Calculations on ZrNiGe2 (P4/nmm, tetragonal) with DFT-r2SCAN yield a magnetic moment on the zirconium atom of 0.07 Bohr magnetons and a magnetic moment on the nickel atom of 0.50 Bohr magnetons.
Calculations on CoNi2Pd3 (Pmmn) with DFT-r2SCAN yield a magnetic moment on the cobalt atom of 2.22 Bohr magnetons and a magnetic moment on the nickel atom of 0.99 Bohr magnetons.